Task: estimate the DD-PBE0 on HSE06 geometries result for the (F$_\text{O}$–V$_\text{Si}$) defect complex in zircon (O$_{4}$SiZr) (charge 0, spin 1/2, about Cs symmetry, nucleus: Zr with 8 O at 2.14 to 2.20 Å, 2.16 Å from the atom with the most spin) (remark: the isotropic part lacks core polarization).
Answer: axial ⁹¹Zr hyperfine coupling b (A∥ = a + 2b) -0.41 MHz

Q: What does HSE give for the (Ge$_\text{Zr}$–Y$_\text{Zr}$) defect complex in m-O$_{2}$Zr (charge 0, spin 1/2, about C1 symmetry, nucleus: Zr with 7 O at 2.02 to 2.36 Å, 2.12 Å from the atom with the most spin) (remark: a lower, rearranged state exists; the isotropic part lacks core polarization)?
A: The axial ⁹¹Zr hyperfine coupling b (A∥ = a + 2b) is -0.90 MHz.

Task: estimate the PBEsol on HSE06 geometries result for the (Al$_\text{Hf}$–Sc$_\text{Hf}$) defect complex in ordered Hf$_{0.5}$Zr$_{0.5}$O$_{2}$ (space group No. 7) (polar orthorhombic phase, Hf and Zr in alternate (001) planes, charge -1, spin 1/2, about C1 symmetry, nucleus: Zr with 7 O at 2.02 to 2.33 Å, 2.33 Å from the atom with the most spin) (remark: this charge is never the stable one; the isotropic part lacks core polarization).
Answer: axial ⁹¹Zr hyperfine coupling b (A∥ = a + 2b) -0.52 MHz